crystal	system	method	remark	Et − EV (0/-2, o-Hf₀.₅Zr₀.₅O₂) [eV]
Si on Hf's site near the interface of orthorhombic Hf0.5Zr0.5O2(100) on amorphous SiO2	6.3 Å into the orthorhombic Hf0.5Zr0.5O2 from interface 1, at a site bonded to 7 O	r²SCAN	one site in one model; the same calculation in HSE06 missed its lab check	4.25